r2SCAN run on Σ9 (114)[1-10] symmetric tilt grain boundary in fluorite NiSi2 (remark: a lower structure may exist) finished: shortest Ni-Ni distance = 2.52 Å, shortest Ni-Si distance = 2.21 Å, shortest Si-Si distance = 2.31 Å